Simulation summary

A C atom (in C12H10Co2O6; bonded to H, C and 2 Co) of reacted dicobalt hexacarbonyl tert-butylacetylene (rearranged) on Mo(110)-(2×1) with 0.5 ML of O in threefold hollow sites (surface concentration Γ = 0.55 nm⁻²) was studied in PBEsol ΔSCF on r2SCAN+rVV10 geometries (remark: not checked against measurements; other products may be lower), where its core-level C 1s binding-energy shift (relative to C bonded to H, C and 2 Co in gaseous CCTBA, after adding the adsorbate-free surface's work function) equals -0.98 eV.

Within r2SCAN, molybdenum substituting for nickel at the Σ9 (221)[1-10] symmetric tilt grain boundary in CsCl-type NiAl (replacing Ni at the most compressed boundary site, coverage of one solute atom per 0.74 nm²) (remark: not checked against measurements) is found to have a segregation energy from a substitutional site in bulk NiAl (negative if bound) of 0.67 eV.

Within rev-vdW-DF2, the band of the skeletal bend at C bonded to three C and Hf (mixed with the skeletal bend at CH bonded to two C and Hf; the higher in wavenumber of 2 such; 2 modes per cell) at the reacting site after the step Si-H* + Hf(MeCp)2Me(OMe) → Si-Hf(MeCp)2(OMe)* + CH4 on H-saturated Si(100)-2×1 (two H per dimer, one on each Si) (1.2 nm² supercell) (remark: not checked against measurements; the product may have lower forms) is found to have an infrared intensity (per cell, field normal to the surface) of 0.0 km/mol.

TaAl3 (tantalum trialuminide) in I4/mmm, No. 139 (D0₂₂ structure, equibiaxial tensile loading of the (001) plane, plane normal stress-free) was studied in PBEsol (remark: not checked against measurements), where its ideal biaxial strength (first peak of the true stress) equals 21.6 GPa and its engineering biaxial strain at the peak stress equals 13.2 %.

Within rev-vdW-DF2, a bilayer of BiTeCl (Te-Bi-Cl from the bottom) in AbC CaB stacking (anion positions in capital letters, lowest atomic plane first) (remark: not checked against measurements) is found to have an electrostatic potential step (vacuum above minus below) of -2003.0 mV.

Within LAK on r2SCAN geometries, an O atom (bonded to 1 In and 2 Ga; 3.82 Å from the defect) at two interstitial H from a split H2 (charge 0; as one H on metal and a hydroxyl; the metals nearest to either H are Zn at 1.7 Å, Zn at 1.7 Å, Zn at 2.3 Å, Ga at 2.4 Å and Ga at 2.6 Å) in low-density a-InGaZnO4 model with ρ = 5.53 g·cm⁻³ (remark: such values missed their lab check; a learned potential made the glass) is found to have a quadrupole coupling C_Q of ¹⁷O of 5.06 MHz.

Within HSE06-D3(BJ)//r2SCAN+rVV10, the etch step (*O)3Si(CH3) + Cl(g) → (*O)3Si(CH2•) + HCl(g) (Cl• taking H) on (101)-oriented α-cristobalite SiO2 with 4.9 single surface silanol groups per square nanometer (1.63 nm² supercell) (remark: this method missed its lab check on barriers; semilocal DFT tends to lower or remove radicals' barriers; without the halogen atom's spin-orbit coupling) is found to have a transition-state energy (relative to the separated reactants) of -0.23 eV.

Within r2SCAN+rVV10//rev-vdW-DF2, CHCH2NH2 adsorbed on the Co/Si-terminated CoSi2(110) surface (remark: the same calculation in rev-vdW-DF2 missed its lab check) is found to have a formation energy (against CH4(g), NH3(g) and H2(g)) of 1.05 eV.

Within rev-vdW-DF2//r2SCAN+rVV10, MoF6 adsorbate on a hydroxylated monoclinic HfO2(001) surface with a bridging OH coverage of 7.6 per nm² (coverage 0.95 per nm², reacted: split into MoOF5 (with O from the surface, on Hf) and F (on Hf), 1 Mo-F bond opened) (remark: not checked against measurements; other products may be lower) is found to have a reactive adsorption energy from the gas (negative if exothermic) of -2.59 eV.

A defect pair of nitrogen incorporated on the phosphorus sublattice and cadmium incorporated on the indium sublattice in zinc-blende indium monophosphide in F-43m, No. 216 (charge -1, atom: In with 1 N at 2.21 Å and 3 P at 2.59 to 2.60 Å, 2.2 Å from the defect) was studied in HSE06 ΔSCF on r2SCAN geometries (remark: such values missed their lab check, which had only other elements; one k-point can split like atoms by about 0.3 eV), where its core-level In 3d binding-energy shift (relative to the perfect crystal) equals -0.18 eV.

a single Sc_Al defect in the first atomic layer of CoAl(110) (Al/Co termination) was studied in rev-vdW-DF2 (remark: this method missed its lab check on pure metals), where its substitution energy (Sc taken from solid Sc, Al returned to solid Al) equals -0.15 eV and its segregation energy (from the like site 4.1 Å deep, negative if this site is favored) equals -0.77 eV.

Within rev-vdW-DF2, an individual indium atom on otherwise adsorbate-free W2N(001) with a tetragonal β-Mo2N-type lattice (remark: the surface is metastable, as it has a lower form) is found to have a distance to the nearest N atom (at the easiest hop's saddle) of 2.59 Å, a height above the clean surface's outermost atom (at the easiest hop's saddle) of 2.15 Å, a Bader charge (at the easiest hop's saddle) of 0.18 e and a magnitude of its Hirshfeld spin moment (at the easiest hop's saddle) of 0.00 μB.

Within r2SCAN, TiAl (titanium monoaluminide) in P4/mmm, No. 123 (L1₀, (001)[100] shear, other stresses relaxed) (remark: run without spin, though a magnetic state lies lower at the highest stress; past the first instability in r2SCAN) is found to have a volume change (at 21% shear strain) of 3.2 %, a volume change (at 22% shear strain) of 3.4 %, a volume change (at 22.8% shear strain) of 3.5 % and a volume change (at 23.6% shear strain) of 3.6 %.

Antimony diffusion via vacancies in TiTaN2 in I41/amd, No. 141 (ordered alloy, substitutional on the N site, paired with a N vacancy) was studied in RPBE on r2SCAN geometries (remark: not checked against measurements), where its solute-vacancy binding energy (positive if they attract) equals 0.76 eV.

Beryllium incorporated on the molybdenum sublattice in 3R-moly disulfide was studied in HSE06 (remark: this charge state isn't settled), where its distance from the Be atom to its nearest neighbour, S (charge -3) equals 2.04 Å and its displacement of the Be atom from the lattice site (charge -3) equals 0.72 Å.

A Si atom (bonded to 1 F at 1.63 Å, 1 O at 1.65 Å, 1 Si at 2.35 Å and 1 Ge at 2.43 Å; bonded to the added F; 0.3 Å into the Si0.75Ge0.25 from the Si0.75Ge0.25/SiO2 interface at the channel's upper face) at an O vacancy with added 2 F (charge 0; 0.2 Å into the Si0.75Ge0.25 from the Si0.75Ge0.25/SiO2 interface at the channel's upper face) in a stack of HfO2/SiO2 on Si0.75Ge0.25(001) strained to Si was studied in r2SCAN ΔSCF on HSE06 geometries (remark: atoms' shifts narrowly missed their lab check; one small model of the interface; the alloy is an ordered stand-in; the frozen core made Si's shifts 12% too large in test molecules), where its core-level Si 2p binding-energy shift (relative to the mean line inside the Si0.75Ge0.25 without the defect) equals 2.25 eV.

a V_O–N complex near the Ge(001)/Al2O3 interface (0.4 Å inside the amorphous Al2O3 layer from interface 1, the top (001) Ge face) was studied in HSE06 (remark: one site in one model; one charge is only metastable; this method missed its lab check), where its transition level above valence band of Ge (+1/0) equals -0.04 eV.

A defect pair of a hafnium vacancy and an interstitial nitrogen atom in HfAl in Cmcm, No. 63 was studied in LAK + defect scattering theory (remark: not checked against measurements; only metastable, as the same atoms are lower as a pair), where its residual resistivity in the dilute limit (averaged over directions) equals 47.9 μΩ cm per at.%.

Within r2SCAN, an O atom (bonded to 3 In; 3.41 Å from the defect) at an O vacancy holding one H (charge -1; as H on metal; the missing O was bonded to 3 In and 1 Zn; nearest metals In at 1.6 Å, In at 2.0 Å, Zn at 2.3 Å, In at 2.7 Å and In at 3.6 Å) in amorphous In-Zn oxide (In:Zn = 1:3) (remark: not checked against measurements; a learned potential made the glass; it may ionize in a larger cell; metals trap two of the electrons, and in HSE06 such forms are almost never as stable as charge +1; without the cell's charged background, about 0.2 eV higher per unit of positive charge; with the core hole its sign may differ) is found to have an initial-state O 1s binding-energy shift (relative to its element's mean in the defect-free film) of -0.65 eV and an initial-state O 1s binding-energy shift (relative to the same atom without the defect) of -0.12 eV.

Within LAK on r2SCAN geometries, substitutionally O-doped InAlP2 (P-4m2, 6.25% of P sites, 1.4×10²¹ cm⁻³) (ordered alloy supercell, periodic charge-neutral doping, pristine r2SCAN lattice constants, SOC not included) (remark: not checked against measurements) is found to have a shift on doping of the lowest level into which the conduction band edge splits (majority spin) of 0.114 eV, a spectral weight of the lowest level into which the conduction band edge splits (majority spin) of 48 %, a shift on doping of the second-lowest level into which the conduction band edge splits (majority spin) of 0.170 eV, a spectral weight of the second-lowest level into which the conduction band edge splits (majority spin) of 20 %, a shift on doping of the third-lowest level into which the conduction band edge splits (majority spin) of 0.339 eV and a spectral weight of the third-lowest level into which the conduction band edge splits (majority spin) of 15 %.

Antimony incorporated on the hafnium sublattice in HfZrO4 (hafnium zirconate) in Pc, No. 7 (polar orthorhombic phase, Hf and Zr in alternate (001) planes, charge 0, spin 1/2, about C1 symmetry, nucleus: Zr with 7 O at 2.05 to 2.31 Å, 3.6 Å from the atom with the most spin) was studied in PBEsol on HSE06 geometries (remark: this charge is never the stable one), where its quadrupole coupling eQVzz/h of ⁹¹Zr equals -21.8 MHz and its net spin on the atom (in its Voronoi cell) equals 0.009 electrons.

planar-constrained hexagonal h-Al0.67Sc0.33N with 4.17% of the cations replaced by Ca and 4.17% by Ti (fully relaxed Al28Sc16Ti2Ca2N48 supercell, one special quasi-random structure) was studied in r2SCAN (remark: not checked against measurements), where its lattice constant a equals 3.477 Å and its lattice constant c equals 4.309 Å.

Interstitial F in MgZnSe2 in P-4m2 (an ordered alloy) was studied in HSE06, where its distance from the F atom to its nearest neighbour, Mg (charge +1) equals 1.88 Å.

An O atom (bonded to 1 In and 2 Ga; 2.91 Å from the defect) at an O vacancy (charge +2; the missing O was bonded to 1 In and 2 Ga; nearest metals Ga at 1.9 Å, Ga at 2.3 Å, In at 2.5 Å, In at 3.0 Å and Ga at 3.2 Å) in amorphous mixed oxide of indium, gallium and zinc in the atomic proportions 2:3:1 was studied in r2SCAN (remark: such values missed their lab check; a learned potential made the glass), where its quadrupole coupling C_Q of ¹⁷O equals 5.05 MHz and its field-gradient asymmetry η equals 0.80.